Q: What does r2SCAN+U and HSE06 give for cobalt chromate (Cmcm)?
A: The static k value is 8.4.

Task: estimate the DFT-r2SCAN result for Mg2CdZnS4 (I-42m) (at 300 K).
Answer: median free path ℓ of the phonons that carry heat 140 nm, median phonon group velocity (heat-carrying modes) 2.7 km s⁻¹ and median τph (heat carriers) 50 ps

Q: What does r2SCAN+rVV10 give for Ag2HgSiTeS3 (Cm) (remark: without LO-TO splitting)?
A: The highest Γ-point phonon frequency is 512 1/cm.

Q: What does r2SCAN+rVV10 give for CuBr2 (C2/m) (at 300 K)?
A: The κph is 2.9 W m-1 K-1, the phonon thermal conductivity of the isotopically pure crystal is 2.9 W m-1 K-1, the phonon thermal conductivity for a grain size of 100 nm is 2.2 W m-1 K-1, the lattice component of thermal diffusivity is 1.8 mm²/s, the constant-volume volumetric heat capacity ρc_v is 1.59 MJ/(m³ K) and the mode-heat-capacity-weighted average anharmonic linewidth as a percentage of frequency is 7.4.